With DFT-HSE06, we obtain for interstitial Ta in monoclinic HfO2 (space group P21/c) (net spin 0 μB at charge +5 and 1 μB at charge +4) (remark: the same atoms are lower as another defect; an unsure charge correction; the host also self-traps holes; such barriers missed their lab check, and real ones can be far lower) a classical capture barrier from the configuration-coordinate curves (hole capture at charge +4) of 0.48 eV and a Marcus capture barrier (hole capture at charge +4) of 0.43 eV.